First-principles data

When monoclinic Ca₂Mg₃Rh₂ [C2/m, no. 12] is calculated with r2SCAN, the spectral width of the hyperbolic regime is 0.00 eV and the mean ε2 over 800–2500 nm (interband only, no Drude term) is 33.
When tetragonal ScNiSb₂ [P4/nmm, no. 129] is calculated with r2SCAN, the spectral width of the hyperbolic regime is 0.00 eV and the mean ε2 over 800–2500 nm (interband only, no Drude term) is 40.
When tetragonal Ca₃Au₂In [P4/mmm, no. 123] is calculated with r2SCAN, the spectral width of the hyperbolic regime is 0.00 eV and the mean ε2 over 800–2500 nm (interband only, no Drude term) is 24.
When orthorhombic Sr₂Mo₂N₅ [Pmm2, no. 25] is calculated with r2SCAN, the spectral width of the hyperbolic regime is 0.18 eV and the mean ε2 over 800–2500 nm (interband only, no Drude term) is 2.7.
When tetragonal PdPt₂Al₂ [P4/mbm, no. 127] is calculated with r2SCAN, the spectral width of the hyperbolic regime is 0.00 eV and the mean ε2 over 800–2500 nm (interband only, no Drude term) is 29.
We ran r2SCAN on SrCa2LaPt [P4/mmm] and found that its spectral width of the hyperbolic regime is 0.00 eV and its mean ε2 over 800–2500 nm (interband only, no Drude term) is 27.
We ran r2SCAN on monoclinic In₂Ga₄Sn₃ [C2/m, no. 12] and found that its spectral width of the hyperbolic regime is 0.00 eV and its mean ε2 over 800–2500 nm (interband only, no Drude term) is 83.
We ran r2SCAN on RhSb [P63/mmc] and found that its spectral width of the hyperbolic regime is 0.00 eV and its mean ε2 over 800–2500 nm (interband only, no Drude term) is 21.